DFT results

| Formula | Symmetry | System | Theory | Calculated electronic band gap [eV] | lab value |
|---|---|---|---|---|---|
| AlGaIn₂S₆ | P6̄m2, #187 | - | HSE06@PBE | 1.30 | - |
| NbRuTe₄ | - | two-dimensional (2D) nanosheet | GGA-PBE | 0.00 | - |
| Al₂InN₆Sc₃ | P3m1, #156 | external pressure of 6 GPa | HSEsol | 1.54 | - |
| Cr₃MoO₈ | Pm, #6 | - | GGA-PBE | 0.00 | - |
| BaO₆PbZr₂ | P4/mmm, #123 | - | HSE06@PBE | 4.73 | - |
| L12 TiPt3 | Pm-3m | - | optB88-vdW | 0.00 | - |
| S₂Ti | - | two-dimensional (2D) nanosheet | GFN1-xTB (tight binding) | 0.50 | - |
| AgCNO | R3m, #160 | - | HSE06@PBE | 3.25 | - |
| InN₃ScY | I4mm, #107 | +1% isotropic strain within the (100) plane | WC | 0.54 | - |
| SnGeO4 | Cmmm | -1% biaxial strain in the (001) plane | HSE06@PBE | 2.46 | - |
| 1T-Se₂Sn | P3̄m1, #164 | applied [112̄0]–[11̄00] shear of +6.75% | r2SCAN+rVV10 | 0.30 | unstrained Se2Sn (P-3m1): band gap = 1.0 eV |
| BaO₆Pb₂Sn | P4/mmm, #123 | - | GGA-PBEsol | 0.00 | - |